DFT results

- ScPtCuIn (F-43m): DFT (r2SCAN) (remark: without LO-TO splitting) maximum zone-center phonon frequency (no LO-TO splitting) 226 cm-1
- MgHfPtZn (F-43m), at 15 GPa: DFT (PBEsol) electronic density of states near the Fermi level (within about 0.2 eV) 0.399 states/eV per atom, average band velocity magnitude at EF 4.091 10⁵ m/s
- fluorite-type strontium dichloride: HSE06+BSE binding energy of the lowest Q = 0 exciton 0.727 eV, n at 589 nm including e–h interaction 1.859; vs experimental value: refractive index = 1.6
- ScMnAsO (P4/nmm), +1% biaxial strain in the (001) plane, other dimensions held: DFT (PBEsol) min. optical phonon freq. at Γ (imag. as negative) 69.89 cm-1
- La2FeAlO6 (I4/m), -1.5% biaxial strain in the (001) plane: DFT (PBEsol) (remark: not the ground state) mean atomic volume 11.2 A^3/atom
- MgCd4O5 (I-4): DFT (r2SCAN) (remark: without LO-TO splitting) maximum zone-center phonon frequency (no LO-TO splitting) 518 cm-1
- InAl2P2N (I-4m2): DFT (r2SCAN) mean atomic volume 17.8 A^3/atom
- Ba2LuAsO6 (Fm-3m): DFT (r2SCAN) conduction-band effective mass 0.39 m0
- AuAg3In2 (Amm2): DFT (r2SCAN) electronic density of states near the Fermi level (within about 0.2 eV) 0.284 states/eV per atom, free-carrier plasma energy averaged over all directions 7.787 eV, directionally averaged resistivity–mean free path product 10.36 10⁻¹⁶ Ω m²
- RuPtP (F-43m): BLYP electronic density of states near the Fermi level (within about 0.2 eV) 0.411 states/eV per atom, average band velocity magnitude at EF 7.317 10⁵ m/s, shear modulus (VRH average) 58.73 GPa, VRH-averaged elastic modulus E 159.3 GPa, elastic stiffness coefficient c11 368.3 GPa, elastic stiffness coefficient c12 92.70 GPa
- BaAgZn2Ga (Imm2), at 4 GPa: DFT (PBEsol) calculated energy gap 0.00 eV
- SnTaF6 (Fm-3m): r²SCAN+rVV10 mean atomic volume 21.1 A^3/atom
- Ca2LaP2 (R-3m): r²SCAN+rVV10 electronic density of states near the Fermi level (within about 0.2 eV) 0.268 states/eV per atom
- TaMo5 (P2/m), -2% uniaxial strain along [100]: hybrid DFT (HSE06) calculated energy gap 0.00 eV
- BiTlSe3 (R3m), on the lattice of BiInSe3: r²SCAN+D3(BJ) (remark: without LO-TO splitting) maximum zone-center phonon frequency (no LO-TO splitting) 185 cm-1
- LaCo2B2 (Fddd): r²SCAN-L (remark: doubtful: it includes the strain energy of another functional's geometry) E_form -0.44 eV/atom